{"compound": "gas-phase ion-pair formation e⁻ + SiH2(NHMe2) → SiH(NHMe2)⁺ + H⁻ + e⁻", "method": "CCSD(T)//ωB97X-D3(BJ)", "remark": "not checked against measurements", "reaction threshold energy from thermochemistry at 0 K [eV]": 8.63}
{"compound": "electron-impact ion-pair formation from gas-phase RuO₂ giving RuO⁺ and O⁻", "method": "PBE0-D3(BJ)//ωB97X-D3(BJ)", "remark": "not checked against measurements; a ground state's spin is unsure", "reaction threshold energy from thermochemistry at 0 K [eV]": 12.40}
{"compound": "non-crystalline In–Ga–Zn oxide with [In]:[Ga]:[Zn] = 2:1:2", "system": "O atom (of a hydroxyl; neighbours Zn at 1.91 Å (which has 4 O), Zn at 2.03 Å (4 O), In at 2.28 Å (6 O); H at 1.017 Å; 1.02 Å from the defect) at interstitial H (charge -1; as a hydroxyl; nearest metals Zn at 2.4 Å, In at 2.5 Å, Zn at 2.7 Å, Zn at 2.7 Å and In at 2.9 Å)", "method": "r2SCAN", "remark": "not checked against measurements; a learned potential made the glass; metals trap two of the electrons, and in HSE06 such forms are almost never as stable as charge +1; includes a lasting rearrangement of the glass; without the cell's charged background, about 0.2 eV higher per unit of positive charge; with the core hole its sign may differ", "initial-state chemical shift of the O 1s binding energy from its mean in the defect-free film [eV]": 1.00, "O 1s binding energy shift in the initial-state approximation, relative to the same atom without the defect [eV]": 1.12}
{"compound": "gas-phase reaction SiH3(OtBu) → SiH3 + OtBu", "method": "CCSD(T)//PBE0-D3(BJ)", "remark": "not checked against measurements", "bond dissociation energy at 298 K (as an enthalpy) [kJ mol⁻¹]": 466.5}